First-principles data

Within r²SCAN+U, CeOF [#129] is found to have a n(Ce 5d) per atom summed over filled states of 1.1, an occupied Ce 5d band centre relative to the VBM of -5.24 eV, a n(Ce 4f) per atom summed over filled states of 1.2, an occupied Ce 4f band centre relative to the VBM of -0.51 eV, a n(O 2p) per atom summed over filled states of 4.7 and an occupied O 2p band centre relative to the VBM of -4.12 eV.
Within r2SCAN, Ba2PdAu [#11] is found to have a n(Ba 5p) per atom summed over filled states of 6.0, a Ba 5p-band center vs. EF (occupied states) of -14.23 eV, a n(Pd 4d) per atom summed over filled states of 9.7, a Pd 4d-band center vs. EF (occupied states) of -2.56 eV, a n(Au 5d) per atom summed over filled states of 9.8 and an Au 5d-band center vs. EF (occupied states) of -4.76 eV.
Within r²SCAN+rVV10, C16H20N2O8 [#2] is found to have a n(N 2p) per atom summed over filled states of 3.3 and an occupied N 2p band centre relative to the VBM of -4.64 eV.
Within r2SCAN, TiIr5Al4 [#123] is found to have a n(Ti 3d) per atom summed over filled states of 2.8, a Ti 3d-band center vs. EF (occupied states) of -2.70 eV, a n(Ir 5d) per atom summed over filled states of 8.1, an Ir 5d-band center vs. EF (occupied states) of -3.73 eV, a n(Al 3p) per atom summed over filled states of 2.2 and an Al 3p-band center vs. EF (occupied states) of -5.31 eV.
Within r2SCAN, Tl3PO4 [#173] is found to have a n(Tl 6s) per atom summed over filled states of 1.7, an occupied Tl 6s band centre relative to the VBM of -3.26 eV, a n(Tl 6p) per atom summed over filled states of 0.7, an occupied Tl 6p band centre relative to the VBM of -2.98 eV, a n(P 3p) per atom summed over filled states of 1.1 and an occupied P 3p band centre relative to the VBM of -5.40 eV.
Cs3InO3 [#14] was studied in r²SCAN+rVV10, where its n(Cs 5p) per atom summed over filled states equals 5.9, its occupied Cs 5p band centre relative to the VBM equals -7.67 eV, its n(In 5s) per atom summed over filled states equals 0.7, its occupied In 5s band centre relative to the VBM equals -4.30 eV, its n(In 5p) per atom summed over filled states equals 0.9 and its occupied In 5p band centre relative to the VBM equals -1.95 eV.
Within r2SCAN, CaIrGa3Al [#51] is found to have a n(Al 3p) per atom summed over filled states of 2.0 and an Al 3p-band center vs. EF (occupied states) of -4.49 eV.
Within r2SCAN, CrNiP [P-62m] is found to have a n(Cr 3d) per atom summed over filled states of 5.1, a Cr 3d-band center vs. EF (occupied states) of -2.23 eV, a n(Ni 3d) per atom summed over filled states of 8.9, a Ni 3d-band center vs. EF (occupied states) of -2.47 eV, a n(P 3p) per atom summed over filled states of 3.9 and a P 3p-band center vs. EF (occupied states) of -5.26 eV.